Simulation summary

Within PBEsol, the band of the Si-O stretch of OH bonded to Si (mixed with the bend of OH bonded to Si; motion of the slab's own bonds; 8 modes per cell) at the reacting site before the step In-O-H* + HfCl4 → In-O-HfCl3* + HCl (earlier: InMe3 binds at O-H and loses Me as CH4, then H2O replaces the grafted group's Me with OH, releasing CH4 (twice)) on low-cristobalite SiO₂(101) (single-silanol coverage: 4.9 nm⁻²) (1.6 nm² cell) (remark: not checked against measurements) is found to have a surface-normal component of the infrared intensity per cell of 410 km/mol.